Simulation summary

The P_O defect (site 1 of 2) in monoclinic sodium manganese oxide NaMn3O6 (C2/m, No. 12) (on 1 of 18 sublattice sites) was studied in DFT-PBEsol, where its net spin moment of the cell equals 25 μB and its largest spin moment on one atom equals 2.513 μB.
Within vdW-DF-cx, the N_O defect (site 1 of 4) in monoclinic Zn2Si3O8 (C2/m, No. 12) (on 1 of 24 sublattice sites) is found to have a net spin moment of the cell of 1 μB and a largest spin moment on one atom of 0.794 μB.
Within DFT (r2SCAN), the Ge_B defect in hexagonal NaBC (P-6m2, No. 187) (on 1 of 12 sublattice sites) (remark: doubtful) is found to have a net spin moment of the cell of 0.185 μB and a largest spin moment on one atom of 0.009 μB.
A neutral Br vacancy in a sheet of CdMn2Br6 (36-atom cell) was studied in DFT-PBEsol, where its net spin moment of the cell equals 39 μB and its largest spin moment on one atom equals 4.440 μB.
As substituting for Hg in Cu2HgSiS4 (Pmn21) (1 in 4) was studied in DFT-PBEsol, where its net spin moment of the cell equals 1 μB and its largest spin moment on one atom equals 0.301 μB.
The Ir_Pt defect in monoclinic iron platinum antimonide FePtSb6 (C2/m, No. 12) (on 1 of 4 sublattice sites) was studied in DFT (r2SCAN) (remark: doubtful: the moment doesn't fit the electron count, so bands are partly filled on this k-mesh), where its net spin moment of the cell equals 0.750 μB and its largest spin moment on one atom equals 0.669 μB.
A neutral N vacancy (next to 3 Mg and 3 Mo) in MgZnMo2N4 (P-3m1) (32-atom cell) was studied in DFT-PBEsol (remark: doubtful), where its net spin moment of the cell equals 0.440 μB and its largest spin moment on one atom equals 0.098 μB.
Within r2SCAN+rVV10, the neutral Sn_i defect in rhombohedral Sn2HfSiO6 (R3, No. 146) (40-atom simulation cell) (remark: doubtful) is found to have a net spin moment of the cell of 2 μB.
The Pb_Na defect in monoclinic sodium titanium oxide Na2Ti6O13 (C2/m, No. 12) (on 1 of 4 sublattice sites) was studied in DFT (LDA) (remark: doubtful), where its net spin moment of the cell equals 0.307 μB and its largest spin moment on one atom equals 0.060 μB.
A neutral Si vacancy in Zn2GeSiN4 (I-42m) (40-atom cell) was studied in LMBJ, where its net spin moment of the cell equals 4 μB and its largest spin moment on one atom equals 0.597 μB.
Within BEEF-vdW, the N_O defect (site 3 of 4) in monoclinic yttrium scandium titanium oxide YScTi2O7 (C2, No. 5) (4.76% N substitution) is found to have a net spin moment of the cell of 1 μB and a largest spin moment on one atom of 0.542 μB.
The neutral V_Si defect (site 2 of 2) in tetragonal MgBeSi2As4 (I-4, No. 82) (64-atom simulation cell) was studied in r2SCAN+D4, where its net spin moment of the cell equals 2.003 μB and its largest spin moment on one atom equals 0.193 μB.
Within DFT (LDA), the neutral Ga_Se defect (site 3 of 3) in hexagonal ordered GaSe0.75S0.25 (P-6m2, No. 187) (48-atom simulation cell) (remark: doubtful: the moment doesn't fit the electron count, so bands are partly filled on this k-mesh) is found to have a net spin moment of the cell of 0.729 μB and a largest spin moment on one atom of 0.092 μB.
Within DFT (r2SCAN), the Gd_Nb defect (site 2 of 2) in triclinic bismuth niobium oxide BiNbO4 (P-1, No. 2) (on 1 of 4 sublattice sites) is found to have a net spin moment of the cell of 7 μB and a largest spin moment on one atom of 6.750 μB.
The Bi_Se defect (4-fold site) in orthorhombic strontium tin selenide Sr2SnSe4 (Ama2, No. 40) (on 1 of 16 sublattice sites) was studied in WC, where its net spin moment of the cell equals 1 μB and its largest spin moment on one atom equals 0.487 μB.
Within DFT-PBEsol, the neutral V_H defect in kieserite-type H2MnSeO5 (36-atom simulation cell) (remark: not the ground state) is found to have a net spin moment of the cell of 19 μB and a largest spin moment on one atom of 4.175 μB.